2H-phase WS2 (P63/mmc) with 3.12% V-for-W substitution (dopant concentration 5.7×10²⁰ cm⁻³), bulk layered crystal, periodic array of neutral dopants, at the undoped r2SCAN+rVV10 lattice, no spin-orbit coupling by LAK on r2SCAN+rVV10 geometries (remark: not checked against measurements) → average energy above the valence band maximum of the V d level in the conduction band 1.76 eV, bottom of the V d level in the conduction band, measured from the valence band maximum 1.56 eV, upper edge of the vanadium d resonance in the conduction band with respect to the valence-band maximum 1.90 eV, filling fraction of the V d band within the conduction band 0.0 %, V character of the V d level in the conduction band 30 %
bare Rh(111), N atom (in C2H5N; bonded to 2 C, and to 2 Rh of the surface) of the adsorbed product of the step NMe2* → MeN=CH2* + H* (earlier: NMe2 is adsorbed alone), coverage 1.01 per nm² by PBEsol ΔSCF on r2SCAN+rVV10 geometries (remark: its lab check passed, but had no case like this; the product may have lower forms) → binding energy of the N 1s photoemission line (zero at the Fermi level, calibrated using one measured line) 398.52 eV
chlorine incorporated in place of oxygen in an amorphous InGaZnO4 network quenched at 270 kelvin per picosecond, mean over sites by HISS (remark: a learned potential made the glass; not checked against measurements; a lower hop is often missed; one hop doesn't show how mobile it is; the sites that gave a value needn't be typical) → lowest Cl hopping barrier, q = +1 1.82 eV
Hf(CH3O)(MeCp)2(CH3) adsorbed on Si-terminated HfSi(210) (axes b < c < a) by RPBE//rev-vdW-DF2 (remark: the same calculation in rev-vdW-DF2 missed its lab check) → adsorbate binding energy (negative = attractive) 0.29 eV, E_form using solid Hf and CH4, H2O and H2 gases as references 13.97 eV
ordered AlSb0.75As0.25 [P-43m], Al-site Co, an ordered alloy by r2SCAN+rVV10 → Bader charge of the Co atom in charge state 0 0.32 e, Bader charge of the Co atom in charge state -1 0.39 e
F adsorbed on clean HfN(100), coverage 2.5 nm⁻², reaction 1/2 F2(g) → F(surface), 0.81 nm² cell by r2SCAN+rVV10 (remark: not checked against measurements) → mean energy of reaction for building up this coverage from zero -5.53 eV, mean reaction energy between 1.2 nm⁻² and this coverage -5.49 eV
dissociation of SiH2I2* into SiH2I* and I* on the Si-terminated NbSi2(10-12) surface precovered with 13.7 Si atoms/nm², 1.53 nm² cell by rev-vdW-DF2 (remark: this method missed its lab check on clean surfaces' barriers; the layer has a lower arrangement that the search missed; it binds differently on the clean surface) → change in apparent activation energy relative to the clean surface, both measured from the gas phase 1.09 eV
amorphous In-Ga-Zn-O (In:Ga:Zn = 2:3:1), O atom (bonded to 3 Ga; 2.35 Å from the defect) at an O vacancy (charge +2; the missing O was bonded to 2 Ga and 1 Zn; nearest metals Ga at 2.0 Å, Zn at 2.1 Å, Zn at 2.7 Å, Ga at 3.2 Å and Ga at 3.2 Å) by HSE06 on r2SCAN geometries (remark: such values missed their lab check; a learned potential made the glass; includes a lasting rearrangement of the glass) → NQCC C_Q for ¹⁷O 6.43 MHz
BH3* on F-precovered Ir(211), 12.8 F nm⁻², 1.09 nm² cell by RPBE//rev-vdW-DF2 (remark: the same calculation in rev-vdW-DF2 missed its lab check on clean surfaces; the layer rearranges into a higher form than its reference, and a lower one may exist) → adsorbate binding energy (negative = attractive) -1.16 eV
isolated W adatom on Ru(0001) whose top layer contains Pt at a fraction of 1/4 by transition-state theory on RPBE with r2SCAN+rVV10's prefactor (remark: not checked against measurements; the added element's arrangement is assumed) → surface-diffusion hop rate per path, lowest-barrier direction, 25 °C 3e-09 s⁻¹, surface-diffusion hop rate per path, lowest-barrier direction, 100 °C 4.7e-05 s⁻¹, surface-diffusion hop rate per path, lowest-barrier direction, 250 °C 2.8 s⁻¹, surface-diffusion hop rate per path, lowest-barrier direction, 400 °C 1200 s⁻¹
isolated W adatom on Mo(110) whose top layer contains Zn at a fraction of 1/4 by r2SCAN+rVV10 (remark: the added element's arrangement is assumed) → nearest Mo neighbor distance in the transition-state geometry of the most favorable hop 2.25 Å, transition-state height above the clean surface's topmost atom, for the lowest-barrier hop 1.62 Å, q_Bader(TS), lowest-barrier hop -0.12 e, absolute Hirshfeld spin moment of the adatom at the saddle point of the easiest hop 0.68 μB
ordered Hf0.5Zr0.5O2 [Pc], Hf-site Sc next to Hf-site Si, polar orthorhombic phase, Hf and Zr in alternate (001) planes, charge 0, spin 1/2, about C1 symmetry, nucleus: Zr with 7 O at 2.04 to 2.34 Å, 3.53 Å from the atom with the most spin by PBEsol on HSE06 geometries (remark: a lower, rearranged state exists) → ⁹¹Zr quadrupole coupling constant C_Q -33.5 MHz, net spin within the atom's Voronoi cell -0.001 electrons
amorphous In-Zn oxide (In:Zn = 2:1), In atom (neighbours O at 2.10, 2.12, 2.17 and 2.32 Å; H at 1.77 Å; nearest metal In at 2.98 Å; 1.77 Å from the defect) at an O vacancy with one H 2.8 Å away (charge -1; as H on metal; the missing O was bonded to 3 In; the metals nearest to the vacant site are In at 1.4 Å, Zn at 2.0 Å, Zn at 2.4 Å, In at 2.5 Å and Zn at 3.2 Å) by HSE06 on r2SCAN geometries (remark: such values missed their lab check, which had only other elements; a learned potential made the glass; the structure isn't a minimum in HSE06; it may ionize in a larger cell; metals trap two of the electrons, and in HSE06 such forms are almost never as stable as charge +1) → ¹¹⁵In nuclear quadrupole coupling constant (C_Q) -362 MHz, EFG asymmetry parameter η 0.04
monoclinic HfO2 [P21/c], Ca on Hf's site next to S on O's site, charge -2, on the O site with 3 Hf at 2.04 to 2.14 Å, atom: Ca with 6 O at 2.20 to 2.43 Å and 1 S at 2.70 Å, part of the defect by HSE06 ΔSCF on r2SCAN geometries (remark: such values missed their lab check, which had only other elements) → Ca 2p core-level binding energy shift relative to substitutional Ca on the Hf site in charge state -2 0.15 eV
NbAl3 [I4/mmm], D022 structure, in tension along [111], other stresses relaxed by DFT (r2SCAN) (remark: past the first instability in r2SCAN) → elastic strain energy per atom under a tensile strain of 15% 208.5 meV/atom, elastic strain energy per atom under a tensile strain of 17.5% 263.3 meV/atom, elastic strain energy per atom under a tensile strain of 20% 318.3 meV/atom, elastic strain energy per atom under a tensile strain of 22.5% 372.7 meV/atom, elastic strain energy per atom under a tensile strain of 25% 426.6 meV/atom, elastic strain energy per atom under a tensile strain of 27.5% 479.6 meV/atom
SiO2(101) (α-cristobalite, single SiOH: 4.9 nm⁻²), C atom (in C2H9N2Si; bonded to 3 H and N; one of 2 alike) of the adsorbed product of the step O-SiH(NMe2)2* + NH3 → O-SiH(NH2)(NMe2)* + HNMe2 (earlier: SiH(NMe2)3 binds at O-H and loses NMe2 as HNMe2), coverage 0.61 per nm² by r2SCAN ΔSCF on r2SCAN+rVV10 geometries (remark: not checked against measurements; the product may have lower forms) → E_B(C 1s) − E_B(C 1s, C bonded to 3 H and N in gas-phase SiH(NMe2)3) 0.00 eV, initial-state C 1s binding-energy shift vs. C bound to 3 H and N in gas-phase tris(dimethylamino)silane (TDMAS) 0.60 eV, ΔE_FS(C 1s) relative to C bonded to 3 H and N in gaseous SiH(NMe2)3 -0.60 eV
amorphous Ga2O3, O atom (bonded to 3 Ga; 3.75 Å from the defect) at an O vacancy (charge 0; the missing O was bonded to 3 Ga; nearest metals Ga at 1.4 Å, Ga at 1.5 Å, Ga at 2.3 Å, Ga at 3.3 Å and Ga at 3.3 Å) by DFT (r2SCAN) (remark: such values missed their lab check; a learned potential made the glass) → NQCC C_Q for ¹⁷O 4.18 MHz, EFG asymmetry parameter η 0.11
(100)-(2×1) Si0.5Ge0.5 with one F on each dimer atom, etch step F(g) → F (on its neighbour Si), with none of the surface's bonds parted, though Ge-Si is stretched to 3.0 Å (the first reaction of F• near the Si-Si back bond of (*GeF)(*Si)2SiF), near the site: one Si atom starts bonded to Si at 2.35, Ge at 2.39, Ge at 2.40, Ge at 2.40 Å, 1.22 nm² cell by RPBE//r2SCAN+rVV10 (remark: not checked against measurements; its electronic state is in doubt; one random arrangement of the alloy) → ΔE_rxn (separated reactants → product) -3.45 eV
monoclinic ZrO2, O-site F next to Zr-site Mg, charge 0, spin 1/2, on the O site with 3 Zr at a mean 2.09 Å, about C1 symmetry by r2SCAN on HSE06 geometries (remark: this charge is never the stable one) → total spin population on the F atoms 0.00 electrons, total spin population on the Mg atoms 0.00 electrons, total spin population on the O atoms 1.04 electrons, total spin population on the Zr atoms -0.04 electrons
oxidation of the Si–Ge bond in the SiGe cluster model SiH2(GeH3)-GeH3 by HO2⁻ in water, 2 further explicit waters, etchant at 1 mol/L, multistep oxidation by PBE0-D3(BJ)/SMD//B3LYP-D4 (remark: this method missed its lab check; ωB97M-V's barriers for Ge and SiGe are far above those from measured etch rates) → maximum Gibbs energy rise from the reactants or any minimum to a later transition state at 25 °C 46.8 kJ/mol, lg(k/s⁻¹) per bond from Eyring theory at 25 °C and c(etchant) = 1 mol/L 4.6
amorphous In-Ga-Zn-O (In:Ga:Zn = 2:1:3), Zn atom (bonded to 4 O and 1 H; to 4 O without the defect; 1.73 Å from the defect) at interstitial H (charge -1; as H on metal; nearest metals Zn at 1.6 Å, Zn at 1.7 Å, Ga at 2.5 Å, Zn at 2.5 Å and Ga at 3.0 Å) by DFT (r2SCAN) (remark: such values missed their lab check; a learned potential made the glass; usually not the lowest form at this charge) → C_Q (e²qQ/h) of ⁶⁷Zn -19.1 MHz, EFG asymmetry parameter η 0.76
reaction TiI4* → TiI3* + I* on Al-terminated γ-TiAl(110) precovered with 3.7 CH3CH(CH2)CH3 per nm², 1.37 nm² cell by r2SCAN+rVV10//rev-vdW-DF2 (remark: the same calculation in rev-vdW-DF2 missed its lab check on clean surfaces' barriers; the surface itself rearranges; the energy of spin polarization is rev-vdW-DF2's; an adsorbed state may be short-lived; the layer rearranges into a higher form than its reference, and a lower one may exist; may include a further rebuilding of the surface; the slab's lower magnetic state isn't used; DFT didn't follow the whole path) → reaction barrier measured from the adsorbed reactant 1.24 eV
gaseous SiHClI, name: chloroiodosilyl radical by G0W0@ωB97X-D3(BJ)//ωB97X-D3(BJ) (remark: not checked against measurements) → binding energy of occupied level 7, counted from the highest, with levels of like energy grouped 13.1 eV, binding energy of occupied level 8, counted from the highest, with levels of like energy grouped 13.3 eV, binding energy of occupied level 9, counted from the highest, with levels of like energy grouped 13.9 eV, binding energy of occupied level 10, counted from the highest, with levels of like energy grouped 14.2 eV, binding energy of occupied level 11, counted from the highest, with levels of like energy grouped 17.1 eV, binding energy of occupied level 12, counted from the highest, with levels of like energy grouped 17.6 eV
single Fe adatom on uncoated InAs(110) by r2SCAN+rVV10 (remark: this method missed its lab check on metal adatoms; functionals disagree on its spin; one such structure, met by chance) → adsorption energy from the free atom, once it has entered or rearranged the surface -3.378 eV